{"formula": "amorphous Al2O3 with 7.2×10¹⁴ OH/cm²", "case": "reaction O-H* + Ru(cymene)(chd) → O-Ru(cymene)(chd·H)* (Ru(cymene)(chd) = (1,3-cyclohexadiene)(p-cymene)ruthenium), surface cell area 1.11 nm²", "xc": "optB88-vdW//r2SCAN+rVV10", "remark": "r2SCAN+rVV10 missed its lab check on barriers; a lower path may exist; crowded by its periodic images; one patch of a glass that a learned potential made; the saddle may be that of another motion; the slab has a lower form", "ETS relative to the separated reactants [eV]": -0.57}
{"formula": "gas-phase reaction WOF → WF + O", "xc": "r2SCAN+rVV10//PBE0-D3(BJ)", "remark": "not checked against measurements", "reaction enthalpy at 298 K [kJ mol⁻¹]": 751.3}
{"formula": "PH3 adsorbed on bare Ir(111)", "case": "coverage 0.98 per nm², intact", "xc": "vdW-DF2", "remark": "at best metastable, as a reacted form is lower in r2SCAN+rVV10", "shortest P_ads–Ir_surf bond distance [Å]": 2.29}
{"formula": "amorphous In-Ga-Zn oxide (In:Ga:Zn = 4:2:3)", "case": "In atom (bonded to 5 O and 1 H; to 6 O without the defect; 1.97 Å from the defect) at an O vacancy holding one H (charge +1; as H on metal; the missing O was bonded to 2 In and 1 Ga; nearest metals Ga at 1.7 Å, In at 2.2 Å, In at 2.3 Å, Zn at 2.7 Å and Zn at 3.5 Å)", "xc": "LAK on r2SCAN geometries", "remark": "such values missed their lab check, which had only other elements; a learned potential made the glass", "¹¹⁵In NMR quadrupolar coupling parameter C_Q [MHz]": 155}
{"formula": "bare TiN(100) surface", "case": "surface Ti atom (bonded to 5 N, and to P of the adsorbate; 0.1 Å below the adsorbate-free surface's top heavy atom) beside intact adsorbed PH3, θ = 0.86 nm⁻²", "xc": "r2SCAN ΔSCF on r2SCAN+rVV10 geometries", "remark": "its lab check passed, but had no case like this", "XPS chemical shift of Ti 2p3/2 from the substrate component [eV]": 0.01, "Ti 2p3/2 core-level shift excluding final-state screening, relative to the same line of the substrate [eV]": 0.05, "final-state contribution to the Ti 2p3/2 core-level shift relative to the substrate peak [eV]": -0.04}
{"formula": "gamma-InSe", "sg": "R3m", "case": "interstitial P, with the pure elements as reservoirs", "xc": "rev-vdW-DF2 with HSE06 band edges", "remark": "a lower state may be missing; not checked against measurements", "energy of defect formation with the Fermi level at the gap centre [eV]": 1.99, "most stable charge state with the Fermi level at midgap [e]": 0.00}
{"formula": "4H-SiC", "case": "boron-oxygen pair (B_Si–O_C), 4H polytype, charge +1, on the Si site with 4 C at 1.88 to 1.89 Å and the C site with 4 Si at 1.88 to 1.90 Å, atom: C with 1 B at 1.63 Å and 3 Si at 1.91 to 1.92 Å, 1.6 Å from the defect", "xc": "r2SCAN", "ground-state q_Bader(C) [e]": -2.61, "shift in the QTAIM atomic charge of C from its value in the defect-free crystal [e]": 0.12}
{"formula": "hexafluoroacetylacetone (enol) adsorbed on bare Si(100), with buckled dimers (p(2×2))", "case": "undissociated, 0.85 molecules/nm²", "xc": "rev-vdW-DF2//r2SCAN+rVV10", "remark": "the same calculation in r2SCAN+rVV10 missed its lab check", "adsorption energy (negative if bound) [eV]": -2.76}
{"formula": "AlMeCl2 adsorbed on hydroxylated monoclinic ZrO2(-111), with 4.5 bridging OH per nm²", "case": "undissociated, 0.75 molecules/nm²", "xc": "HSE06-D3//r2SCAN+rVV10", "remark": "not checked against measurements; counts from the monomer, though the vapour can be largely dimers; a bond of the surface opens", "adsorption energy (negative if bound) [eV]": -3.65}
{"formula": "transition state of the gas-phase silylation Al(CH3CH(CH3)O)(CH3)2 + SiH4 → Al(SiH3)(CH3)2 + CH3CH(CH3)OH", "case": "singlet reaction channel", "xc": "ωB97X-D3(BJ)", "imaginary frequency ν‡ (absolute value) [cm^-1]": 1303, "d(Al–H) of the additional bond between the reactants [Å]": 1.84, "order of the additional aluminum-hydrogen bond between the two reacting species from Mayer analysis": 0.15, "Σq_Hirshfeld (atoms of reactant 1) [e]": 0.03}
{"formula": "the reactant complex of the gas-phase ligand exchange Ru(EtCp)(dmpd) + AlH3 → RuH(EtCp) + AlH2(dmpd)", "case": "singlet; dmpd: 2,4-dimethylpentadienyl", "xc": "ωB97X-D3(BJ)", "r_Ru–C (bond cleaved in the reaction) [Å]": 2.15, "Ru–C Mayer BO (bond cleaved in the reaction)": 2.88, "r_Al–H (bond cleaved in the reaction) [Å]": 1.61, "Al–H Mayer BO (bond cleaved in the reaction)": 0.92, "separation of the ruthenium and hydrogen atoms between which the reaction forms a bond [Å]": 3.44, "Mayer bond order of the Ru–H bond formed in the reaction": 0.04}
{"formula": "amorphous Ta2O5 with 4.7×10¹⁴ OH/cm²", "case": "reaction O-H* + Ru(EtCp)2 → O-Ru(EtCp)* + EtCpH (Ru(EtCp)2 = bis(ethylcyclopentadienyl)ruthenium) at a full inhibitor layer of butanethiol (bound by BuSH + OH* → C4H9S* + H2O; 3.1 per nm²), 1.27 nm² supercell, gas pressure 10 Pa", "xc": "transition-state theory on HSE06-D3(BJ)//r2SCAN+rVV10", "remark": "not checked against measurements; from a constrained structure, not a true saddle; one patch of a glass that a learned potential made; the slab has a lower form; with estimated vibrations", "Arrhenius activation energy Ea with the adsorbed state as initial state, T = 250 °C [eV]": 1.57, "base-10 logarithm of the unimolecular rate constant from the adsorbed state in s⁻¹ at 250 °C": -3.1, "log10 of the reactive sticking probability at 250 °C": -15.2}
{"formula": "decomposition of adsorbed cyclo[C(CC)CHCHC(CO)CHCH] to adsorbed cyclo[C(CC)CHCHCCHCH] and adsorbed CO on Ru(10-11)", "xc": "rev-vdW-DF2", "dTS(C–C) of the breaking bond [Å]": 1.83, "imaginary frequency of the transition state (magnitude, rigid slab) [cm^-1]": 374, "Bader charge on the adsorbate in the transition state (net) [e]": -1.33, "ZPE(TS) − ZPE(reactant state) [eV]": -0.10}
{"formula": "amorphous In-Ga-Zn oxide (In:Ga:Zn = 10:1:1)", "case": "O atom (of those within 4 Å) whose 1s level changes most at an O vacancy holding one H (charge -1; with two electrons trapped on metals)", "xc": "LAK on r2SCAN geometries", "remark": "such values missed their lab check; a learned potential made the glass; most sites may ionize in a larger cell; some sites include a lasting rearrangement of the glass; most sites are probably less stable than at charge +1", "¹⁷O C_Q magnitude (mean of 9 sites) [MHz]": 3.56, "min abs(C_Q) of ¹⁷O over 9 sites [MHz]": 0.58, "9-site maximum of the magnitude of C_Q = eQV_zz/h for O-17 [MHz]": 5.76, "standard deviation (1σ) of the magnitude of the ¹⁷O quadrupolar coupling constant C_Q over 9 sites [MHz]": 1.56}
{"formula": "gaseous SnCl2(OtBu)", "case": "name: (tert-butoxo)dichlorotin", "xc": "PBE0-D3(BJ)//ωB97X-D3(BJ)", "remark": "not checked against measurements; the ion is at best metastable", "AIE [eV]": 7.99}
{"formula": "amorphous SiO2 with 4.1 OH per nm²", "case": "etch step (*O)SiF3 + NH3(g) → *OH + SiF3(NH2)(g) (NH3 breaking the last Si-O back bond; once the site has reacted with 2 HF), at the Si that starts bonded to F at 1.56, F at 1.57, F at 1.57 and O at 1.60 Å, whose 1.60 Å bond breaks, 1.45 nm² cell", "xc": "transition-state theory on r2SCAN+rVV10", "remark": "this method missed its lab check on barriers; a higher saddle may lie on the way; one patch of a glass that a learned potential made; one site of one small amorphous model; the surface is metastable, as it has a lower form", "log₁₀ of the barrier-crossing rate (s⁻¹ per free site) from the gas phase at 250 °C and 1 Torr": -6.2, "log₁₀ of the barrier-crossing rate (s⁻¹ per free site) from the gas phase at 600 °C and 1 Torr": -3.1, "log₁₀ of the surface reaction rate constant k (s⁻¹) from the adsorbed state at 25 °C": -14.8, "log₁₀ of the surface reaction rate constant k (s⁻¹) from the adsorbed state at 250 °C": -2.8, "log₁₀ of the surface reaction rate constant k (s⁻¹) from the adsorbed state at 600 °C": 3.6}
{"formula": "the reaction Al(hfac)* → Al* + hfac* on Rh(211)", "case": "hfac: hexafluoroacetylacetonate", "xc": "r2SCAN+rVV10//rev-vdW-DF2", "remark": "the same calculation in rev-vdW-DF2 missed its lab check; a much lower path may exist; the slab's lower magnetic state isn't used", "energy barrier for the surface reaction from the adsorbed initial state [eV]": 1.90}
{"formula": "homogeneous gas reaction SiH2Cl2 + CH3 → SiH2Cl + CH3Cl (abstraction route)", "xc": "transition-state theory with Eckart tunneling on CCSD(T)//ωB97X-D3(BJ)", "remark": "this method's rates of abstraction were about tenfold off measurements", "log10(k∞/cm³ molecule⁻¹ s⁻¹) at 100 °C": -32.2, "log10(k∞/cm³ molecule⁻¹ s⁻¹) at 200 °C": -27.9, "log10(k∞/cm³ molecule⁻¹ s⁻¹) at 300 °C": -25.0, "log10(k∞/cm³ molecule⁻¹ s⁻¹) at 400 °C": -23.0}
{"formula": "Al substituting for Hf paired with an O vacancy at the 180° domain wall on (110) in polar orthorhombic (Pca2₁) HfO2", "case": "with the tetragonal pattern reversed and the polar layers in register, charge +1, defect at (0, 0, 0) and (0.25, -0.25, 0.25) of the non-polar parent's cell, 3-fold O site, one defect per 73 Å² of wall, wall moving with oxygen crossing the cation plane", "xc": "HSE06 on r2SCAN+rVV10 geometries", "remark": "not checked against measurements; depends on the cell's width", "pristine-wall migration barrier for the same area of wall [eV]": 0.308}
{"formula": "dissociative (e,2e) reaction of gas-phase AlH3(C2H4) leading to neutral AlH2(C2H4) and the H⁺ ion", "xc": "B2GP-PLYP-D3(BJ)//ωB97X-D3(BJ)", "remark": "not checked against measurements", "thermodynamic energy threshold E_thr at 0 K [eV]": 16.37}
{"formula": "gas-phase reaction P(SH)3 → P(SH)2 + SH", "xc": "CCSD(T)//PBE0-D3(BJ)", "remark": "not checked against measurements", "enthalpy of bond dissociation at 298 K [kJ mol⁻¹]": 249.3}
{"formula": "non-crystalline In–Ga–Zn oxide with [In]:[Ga]:[Zn] = 1:3:2", "case": "H atom (neighbours Zn at 1.58 Å (which has 4 O); nearest O at 2.56 and 2.56 Å) at interstitial H (charge -1; as H on metal; nearest metals Zn at 1.6 Å, Ga at 2.2 Å, Zn at 2.7 Å, Ga at 2.9 Å and In at 3.0 Å)", "xc": "LAK on r2SCAN geometries", "remark": "such values missed their lab check, which had only other elements; a learned potential made the glass; usually not the lowest form at this charge", "²H quadrupolar coupling constant (C_Q) [MHz]": 0.071, "EFG asymmetry parameter η": 0.08}
{"formula": "Si dangling bond (backed by two Si and one O) near the interface of SiO2 on Si(001) under 1.5% biaxial tension", "case": "z = 0.8 Å into Si, with z = 0 at interface 2", "xc": "r2SCAN", "remark": "one site in one model; shallow levels aren't counted", "thermodynamically stable charge state with the Fermi level at the Si valence band maximum [e]": 1, "most stable charge state for a Fermi level at the Si conduction-band edge [e]": 0.00}
{"formula": "rutile TiO2 with 2 Al for Ti and 1 O vacancy in 8 formula units", "case": "lowest arrangement found, (110) film strained 50% of the way to the lattice of MoO2, space group Cm, the ideal rutile cell's axes a ≤ b, single domain at 0 K and fixed strain", "xc": "PBEsol", "remark": "the same calculation in r2SCAN+rVV10 missed its lab check; the cell is polar, so this may be a frozen ferroelectric's response; undoped rutile TiO2 comes out much too soft", "⟨εs⟩": 64.7, "static out-of-plane permittivity": 33.5, "total (electronic + ionic) dielectric constant along a": 40.6, "εb(0)": 40.6, "εc(0)": 113}
{"formula": "amorphous In-Ga-O with In:Ga = 1:1", "case": "In atom (bonded to 5 O at 2.09 to 2.26 Å), melt-quench model no. 3, without defects", "xc": "r2SCAN", "remark": "such values missed their lab check, which had only other elements; a learned potential made the glass; the sign means little, as η is near 1", "¹¹⁵In NMR quadrupolar coupling parameter C_Q [MHz]": 209, "EFG asymmetry parameter η": 0.91}
{"formula": "gallium-doped ZrO2 in the polar Pca2_1 phase, Ga on 6.25% of cation sites with compensating V_O on 1.56% of O sites", "case": "single-domain (001) epitaxial film at +2% in-plane biaxial strain, single Zr30Ga2O63 SQS, 1 ∥ long axis, 3 ∥ polarization defined relative to the fluorite phase", "xc": "LDA", "remark": "not checked against measurements", "elastic constant C11 [GPa]": 274, "elastic constant C22 [GPa]": 356, "elastic constant C33 [GPa]": 354, "elastic constant C23 [GPa]": 121, "elastic constant C13 [GPa]": 98, "elastic constant C12 [GPa]": 90}
{"formula": "gaseous Ir(C5Me5)(CO)2", "case": "name: dicarbonyl(pentamethylcyclopentadienyl)iridium", "xc": "ωB97M-V//ωB97X-D3(BJ)", "remark": "not checked against measurements; the ion is at best metastable", "first VDE of the corresponding monoanion [eV]": 0.90}
{"formula": "gaseous ScH(OMe)2", "case": "name: hydridodimethoxoscandium", "xc": "ωB97X-D3(BJ)", "Hirshfeld charge q(Sc) [e]": 0.77, "Hirshfeld charge on the terminal H atom bonded to the central Sc [e]": -0.25, "Hirshfeld charge on each methoxy ligand [e]": -0.26}
{"formula": "amorphous In2O3 with an O vacancy", "case": "model 6 (180 atoms/cell)", "xc": "HSE06 (relaxed in HSE06)", "remark": "a learned potential made the glass; not checked against measurements; the RPA puts such levels lower in energy; corrected for the glass's own relaxation", "CTL (+2/0) depth from the CBM, most stable site at each charge [eV]": -0.57}
{"formula": "Sr-doped tetragonal (P42/nmc) HfO2 with Sr on 3.12% of cation sites and compensating vacancies on 1.56% of O sites", "case": "coherent with the (001) plane of the polar phase at -3% biaxial strain, in its own most stable orientation, one SQS supercell (Hf31SrO63)", "xc": "r2SCAN+rVV10", "remark": "the tetragonal cell is distorted, and is tetragonal only on average", "Q_Bader(Sr), mean [e]": 1.59, "Q_Bader(Hf), mean [e]": 2.72, "Q_Bader(O), mean [e]": -1.36}
{"formula": "antipolar o-Hf0.5Zr0.5O2 (Pbca) with 6.25% La cation substitution compensated by 1.56% vacancies on the O sublattice", "case": "coherent with the (001) plane of the polar phase at +3% biaxial strain, in its own most stable orientation, one SQS supercell (Hf15Zr15La2O63)", "xc": "PBEsol", "remark": "not checked against measurements", "short lattice constant of the pseudocubic cell [Å]": 4.917, "intermediate axis length of the pseudocubic unit cell [Å]": 5.212, "max(apc, bpc, cpc) [Å]": 5.429}
{"formula": "bare NiAl(110) surface", "case": "surface Ni atom (bonded to 6 Al and 4 Ni, and to Se of the adsorbate; level with the adsorbate-free surface's top heavy atom) beside intact adsorbed H2Se, θ = 1.08 nm⁻²", "xc": "PBEsol ΔSCF on r2SCAN+rVV10 geometries", "remark": "its lab check passed, but had no case like this; at best metastable, as a reacted form is lower", "Ni 2p3/2 binding energy (referenced to the Fermi level, calibrated to one measured line) [eV]": 852.72, "XPS chemical shift of Ni 2p3/2 from the substrate component [eV]": -0.15}